Calculations on Pd₄Ni₃SrO₁₂ [Im3̄] with r2SCAN+U yield an average QTAIM charge of Sr of 1.63 e, an average QTAIM charge of Ni of 1.39 e, an average QTAIM charge of Pd of 1.49 e and an average QTAIM charge of O of -0.98 e. With DFT (r2SCAN), we obtain for Zr6IrAu [I4/mmm] an average QTAIM charge of Zr of 0.64 e, an average QTAIM charge of Ir of -2.04 e and an average QTAIM charge of Au of -1.58 e. Calculations on MnFr₃H₆ [Fm3̄m] with DFT (r2SCAN) yield an average QTAIM charge of Fr of 0.76 e, an average QTAIM charge of Mn of 1.20 e and an average QTAIM charge of H of -0.58 e. Calculations on spinel Cr₂CdS₄ [Fd3̄m] with DFT (r2SCAN) yield an average QTAIM charge of Cd of 0.94 e, an average QTAIM charge of Cr of 1.43 e and an average QTAIM charge of S of -0.95 e. Calculations on AgCuSr₄N₂ [Amm2] with DFT (r2SCAN) yield an average QTAIM charge of Sr of 1.36 e, an average QTAIM charge of Cu of -0.71 e, an average QTAIM charge of Ag of -0.82 e and an average QTAIM charge of N of -1.95 e. With DFT (r2SCAN), we obtain for Ga₄AuIr₃Y₂ [P4̄m2] an average QTAIM charge of Y of 1.84 e, an average QTAIM charge of Ir of -1.48 e, an average QTAIM charge of Au of -0.80 e and an average QTAIM charge of Ga of 0.39 e. Calculations on RaSr4Se5 [C2/m] with r2SCAN+rVV10 yield an average QTAIM charge of Ra of 1.44 e, an average QTAIM charge of Sr of 1.51 e and an average QTAIM charge of Se of -1.50 e. Calculations on AuPdSrBa [Amm2] with DFT (r2SCAN) yield an average QTAIM charge of Ba of 1.18 e, an average QTAIM charge of Sr of 1.33 e, an average QTAIM charge of Pd of -1.25 e and an average QTAIM charge of Au of -1.27 e. Calculations on MgBi2 [P4/nmm] with r2SCAN+rVV10 yield an average QTAIM charge of Mg of 1.49 e and an average QTAIM charge of Bi of -0.74 e. Calculations on Ir₃MgY₂Ge₄ [P4̄m2] with DFT (r2SCAN) yield an average QTAIM charge of Y of 1.79 e, an average QTAIM charge of Mg of 1.59 e, an average QTAIM charge of Ir of -1.50 e and an average QTAIM charge of Ge of -0.17 e. With DFT (r2SCAN), we obtain for RuNb₂Ta [F4̄3m] an average QTAIM charge of Ta of 0.60 e, an average QTAIM charge of Nb of 0.43 e and an average QTAIM charge of Ru of -1.46 e. With DFT (r2SCAN), we obtain for TiYC₂ [P6₃/mmc] an average QTAIM charge of Y of 1.70 e, an average QTAIM charge of Ti of 1.55 e and an average QTAIM charge of C of -1.63 e. Calculations on Ti6NiRh [I4/mmm] with DFT (r2SCAN) yield an average QTAIM charge of Ti of 0.56 e, an average QTAIM charge of Ni of -1.26 e and an average QTAIM charge of Rh of -1.87 e. Calculations on (VO)₂F₄·3H₂O [C2/c] with r2SCAN+U+rVV10 yield an average QTAIM charge of V of 2.22 e, an average QTAIM charge of O of -1.08 e, an average QTAIM charge of H of 0.66 e and an average QTAIM charge of F of -0.75 e. Calculations on Ni₁₂Mn₃Mo [P4/mmm] with DFT (r2SCAN) yield an average QTAIM charge of Mo of 0.77 e, an average QTAIM charge of Mn of 0.69 e and an average QTAIM charge of Ni of -0.24 e. Calculations on OsGe₂ [C2/m] with DFT (r2SCAN) yield an average QTAIM charge of Os of -0.65 e and an average QTAIM charge of Ge of 0.32 e.